Cu(C2H4) adsorbed on Cu(111) | rev-vdW-DF2 | shortest bond from adsorbate Cu to surface Cu: 2.41 Å | Cu–C bond length in the adsorbate: 2.08 Å | C–H bond length in the adsorbate: 1.09 Å | C–C bond distance in the adsorbate: 1.38 Å
Cu(P(CH3)3) adsorbed on Al-terminated θ-CuAl2(001) | rev-vdW-DF2 | shortest bond from adsorbate Cu to surface Cu: 2.34 Å | nearest-neighbour Cu_ads–Al_surf distance: 2.54 Å | Cu–P bond length in the adsorbate: 2.19 Å | C–P bond length in the adsorbate: 1.83 Å